Computed values

We ran r2SCAN+rVV10//rev-vdW-DF2 on the elementary step Mo(CO)$_{2}$* + * → Mo(CO)* + CO* on Mo(321) (remark: the same calculation in rev-vdW-DF2 missed its lab check; the saddle has no imaginary mode on a rigid slab) and found that its forward barrier E$_{a}$,fwd, referenced to the adsorbed reactant is 0.67 eV.
When the reaction CH3CH* → CH3C* + H* on Ru(10-15) is calculated with optB88-vdW//rev-vdW-DF2 (remark: the same calculation in rev-vdW-DF2 missed its lab check), the forward barrier E$_{a}$,fwd, referenced to the adsorbed reactant is 0.33 eV.
When the reaction RhCp(CO)* → Rh(Cp)* + CO* on Al/Rh-terminated RhAl(110) is calculated with optB88-vdW//rev-vdW-DF2 (remark: the same calculation in rev-vdW-DF2 missed its lab check), the forward barrier E$_{a}$,fwd, referenced to the adsorbed reactant is 0.51 eV.
When the reaction Co(EtCp)* → Co(cyclo[C(CHCH3)CHCHCHCH])* + H* on Al/Co-terminated CoAl(110) is calculated with rev-vdW-DF2 (remark: this method missed its lab check; the program warned about an electronic state), the forward barrier E$_{a}$,fwd, referenced to the adsorbed reactant is 0.68 eV.
When Al(C$_{2}$H$_{5}$)$_{3}$F(ads) → Al(C$_{2}$H$_{5}$)$_{3}$(ads) + F(ads) on Al-terminated Al$_{3}$Ti(110) is calculated with RPBE//rev-vdW-DF2 (remark: only an estimate, as no saddle converged; a reactant or product has no intact minimum), the forward barrier E$_{a}$,fwd, referenced to the adsorbed reactant is 0.68 eV.
When the reaction Al(CH3CH(CH2)CH3)(Me-amd)* → Al(CH3CH(CH2)CH3)* + Me-amd* on Al-terminated θ-CuAl2(001) (Me-amd: N,N'-dimethylacetamidinate) is calculated with RPBE//rev-vdW-DF2 (remark: the saddle has no imaginary mode on a rigid slab; DFT didn't follow the whole path), the forward barrier E$_{a}$,fwd, referenced to the adsorbed reactant is 0.74 eV.
We ran optB88-vdW//rev-vdW-DF2 on SiF$_{3}$I* → SiF$_{3}$* + I* on the Si-terminated C54-TiSi$_{2}$(111) surface (remark: the same calculation in rev-vdW-DF2 missed its lab check) and found that its forward barrier E$_{a}$,fwd, referenced to the adsorbed reactant is 0.31 eV and its apparent activation energy relative to the gas-phase reactant is -0.11 eV.
We ran optB88-vdW//rev-vdW-DF2 on COH(ads) → OH(ads) + C(ads) on mixed-terminated (Co/Si) CoSi(100) (remark: the same calculation in rev-vdW-DF2 missed its lab check) and found that its forward barrier E$_{a}$,fwd, referenced to the adsorbed reactant is 0.94 eV.
We ran optB88-vdW//rev-vdW-DF2 on the decomposition of the BN adsorbate to B and N adatoms on rhodium (211) (remark: the same calculation in rev-vdW-DF2 missed its lab check) and found that its forward barrier E$_{a}$,fwd, referenced to the adsorbed reactant is 1.28 eV.
We ran RPBE//rev-vdW-DF2 on the decomposition of chemisorbed or physisorbed CH$_{3}$CH(CH$_{3}$)NCCH$_{3}$ to surface-bound CH$_{3}$CH(CH$_{3}$)NCCH$_{2}$ and H on Ni/Si-terminated NiSi(111) and found that its forward barrier E$_{a}$,fwd, referenced to the adsorbed reactant is 1.31 eV.
We ran rev-vdW-DF2 on the reaction cyclo[CCCH2CHCCCHCH2]* → CCHCH2CCCH2CHC* on Ir(211) (remark: this method missed its lab check) and found that its forward barrier E$_{a}$,fwd, referenced to the adsorbed reactant is 0.94 eV.
When the H-transfer step from adsorbed CH$_{3}$N(CH$_{2}$)NH$_{2}$ to the Cu(111) surface, CH$_{3}$N(CH$_{2}$)NH$_{2}$* → CH$_{2}$N(CH$_{2}$)NH$_{2}$* + H* is calculated with RPBE//rev-vdW-DF2, the forward barrier E$_{a}$,fwd, referenced to the adsorbed reactant is 0.81 eV.
We ran optB88-vdW//rev-vdW-DF2 on the reaction SiH2Cl2* → SiHCl2* + H* on Si-terminated TiSi(210) (axes b < c < a) (remark: the same calculation in rev-vdW-DF2 missed its lab check; it probably has a faster way to split) and found that its forward barrier E$_{a}$,fwd, referenced to the adsorbed reactant is 0.02 eV and its apparent activation energy relative to the gas-phase reactant is -1.43 eV.
When CH$_{2}$C(C)C(CH$_{2}$)CH$_{2}$(ads) → CH$_{2}$CCH$_{2}$(ads) + CH$_{2}$CC(ads) on RuAl(100) with Al termination is calculated with optB88-vdW//rev-vdW-DF2 (remark: the same calculation in rev-vdW-DF2 missed its lab check), the forward barrier E$_{a}$,fwd, referenced to the adsorbed reactant is 1.28 eV.
We ran rev-vdW-DF2 on the surface reaction CH$_{2}$C_ads → CH$_{2}$_ads + C$_{ads}$ at the Si-terminated (111) surface of CoSi$_{2}$ (remark: this method missed its lab check; the surface itself rearranges) and found that its forward barrier E$_{a}$,fwd, referenced to the adsorbed reactant is 1.41 eV.
When SiH$_{2}$CH$_{3}$(ads) → SiHCH$_{3}$(ads) + H(ads) on Si-terminated Mo$_{5}$Si$_{3}$(110) is calculated with optB88-vdW//rev-vdW-DF2 (remark: the same calculation in rev-vdW-DF2 missed its lab check; the barrier may be too low, as DFT didn't follow the whole path), the forward barrier E$_{a}$,fwd, referenced to the adsorbed reactant is 0.66 eV.
When the reaction Ir(C2H5)(CO)3* → Ir(CO)3* + C2H5* on Al/Ir-terminated IrAl(110) is calculated with r2SCAN+rVV10//rev-vdW-DF2 (remark: the same calculation in rev-vdW-DF2 missed its lab check), the forward barrier E$_{a}$,fwd, referenced to the adsorbed reactant is 1.19 eV.
When the reaction Co(Me-amd)2* → Co(CH3NC(CH3)NCH2)(Me-amd)* + H* on Co(0001) (Me-amd: N,N'-dimethylacetamidinate) is calculated with rev-vdW-DF2 (remark: this method missed its lab check), the forward barrier E$_{a}$,fwd, referenced to the adsorbed reactant is 0.66 eV and the apparent activation energy relative to the gas-phase reactant is -2.80 eV.
We ran rev-vdW-DF2 on the reaction Mo((CH3)3CNH)N* → Mo((CH3)3CN)N* + H* on Mo/N-terminated β-Mo2N(001) (remark: this method missed its lab check) and found that its forward barrier E$_{a}$,fwd, referenced to the adsorbed reactant is 1.03 eV.
We ran RPBE//rev-vdW-DF2 on the conversion of surface-bound SiCl$_{3}$OC(CH$_{3}$)(CHC(CH$_{3}$)(O)) to surface-bound SiCl$_{2}$OC(CH$_{3}$)(CHC(CH$_{3}$)(O)) plus one Cl adatom on the silicon-terminated (011) face of PtSi (b the shortest axis, c the longest) (remark: a lower, chelated state may have been missed) and found that its forward barrier E$_{a}$,fwd, referenced to the adsorbed reactant is 1.18 eV.
We ran r2SCAN+rVV10//rev-vdW-DF2 on the elementary step SiCl$_{4}$* → SiCl$_{3}$* + Cl* on the Ni-terminated (100) surface of δ-Ni$_{2}$Si (axes b < a < c) (remark: the same calculation in rev-vdW-DF2 missed its lab check; the saddle is mainly another motion than the bond's breaking) and found that its forward barrier E$_{a}$,fwd, referenced to the adsorbed reactant is 0.45 eV and its apparent activation energy relative to the gas-phase reactant is -0.70 eV.
We ran r2SCAN+rVV10//rev-vdW-DF2 on MoO(OH)(ads) → MoO$_{2}$(ads) + H(ads) on Si-terminated Mo$_{3}$Si(110) (remark: the same calculation in rev-vdW-DF2 missed its lab check) and found that its forward barrier E$_{a}$,fwd, referenced to the adsorbed reactant is 1.03 eV.
We ran rev-vdW-DF2 on the reaction Sc(Cp)* → Sc(cyclo[CCHCHCHCH])* + H* on Sc/Si-terminated ScSi(010) (axes c < a < b) (remark: this method missed its lab check; the program warned about an electronic state) and found that its forward barrier E$_{a}$,fwd, referenced to the adsorbed reactant is 0.82 eV.
We ran rev-vdW-DF2 on the splitting of surface-bound MoOCl$_{4}$ into adsorbed MoOCl$_{3}$ and one chlorine adatom on the silicon-terminated (112) face of tetragonal MoSi$_{2}$ precovered with 12.1 oxygen atoms per square nanometer (cell cross-section 1.24 nm^2) (remark: this method missed its lab check on clean surfaces' barriers; the surface itself rearranges; an adsorbed state may be short-lived; it may split as it lands; the layer has a lower arrangement that the search missed; may include a further rebuilding of the surface; the top lies below the separated reactants or products) and found that its forward barrier E$_{a}$,fwd, referenced to the adsorbed reactant is 0.22 eV.